With HSE06, we obtain for As substituting for S in Rb2TaSCl5 (space group I4mm) (1 in 4) a calculated gap between filled and empty levels of 1.093 eV, a net spin moment of the cell of 1 μB and a largest spin moment on one atom of 0.353 μB.

With rVV10, we obtain for the Be_Al defect (site 2 of 2) in Al2Ga2As3Sb (space group P3m1) (1 of 8 replaced) a calculated gap between filled and empty levels of 0.000 eV.

With LDA, we obtain for the P_In^{×} defect (site 4 of 4) in In8P5As2Sb (space group Amm2) (32-site supercell) a calculated gap between filled and empty levels of 0.000 eV.

With DD-r²SCANH, we obtain for P substituting for S (next to 1 Li) in K2Li2ThS4 (space group C2/m) (1 in 16) a calculated gap between filled and empty levels of 2.172 eV, a net spin moment of the cell of 1 μB and a largest spin moment on one atom of 0.535 μB.

Calculations on the Hg_Tl defect in TlGdSe2 (space group R-3m) (1 of 7 replaced) with GGA-PBEsol yield a calculated gap between filled and empty levels of 0.000 eV.

Calculations on SnGe11 (space group P-4m2) with GFN1-xTB (tight binding) yield a calculated gap between filled and empty levels of 0.000 eV.

Calculations on the Zr_Zn defect in kesterite ZnCu2GeTe4 (1 of 4 replaced) with TM yield a calculated gap between filled and empty levels of 0.000 eV.

With r²SCAN, we obtain for the In_Sn defect in stannite SnHgCu2Se4 (1 of 5 replaced) a calculated gap between filled and empty levels of 0.000 eV.

Calculations on the Pt_Cu defect in cuprous nitride (space group Pm-3m) (1 of 24 replaced) with MS-B86bl yield a calculated gap between filled and empty levels of 0.000 eV.

Calculations on the Vac_Al^{×} defect (site 7 of 7) in Al7As2Sb5 (space group Cm) (42-site supercell) with EV93 yield a calculated gap between filled and empty levels of 0.000 eV.

Calculations on the Zn_Hg defect in zinc-blende mercuric selenide (1 of 16 replaced) with OFR2 yield a calculated gap between filled and empty levels of 0.000 eV.

With rVV10, we obtain for the Sc_Hf defect (site 2 of 2) in Pt2Hf2S3Se5 (space group P3m1) (1 of 8 replaced) a calculated gap between filled and empty levels of 0.000 eV.

With r²SCAN, we obtain for the Mo_Se^{×} defect (site 1 of 2) in Mo2SSe2Te (space group P-6m2) (36-site supercell) (remark: doubtful: the moment doesn't fit the electron count, so bands are partly filled on this k-mesh) a calculated gap between filled and empty levels of 0.000 eV.

Calculations on the Vac_Y^{×} defect (6-fold site) in yttrium monoxide (space group R-3m) (28-site supercell) with r²SCAN+D3(BJ)-ATM yield a calculated gap between filled and empty levels of 0.000 eV.

Calculations on Sb substituting for Sn (next to 4 S and 2 Se) in HfSnS2Se2 (space group C2/m) (1 in 4) with LDA yield a calculated gap between filled and empty levels of 0.000 eV.

With HISS, we obtain for N substituting for O in KScO2 (space group P63/mmc) (1 in 16) a calculated gap between filled and empty levels of 3.083 eV, a net spin moment of the cell of 1 μB and a largest spin moment on one atom of 0.750 μB.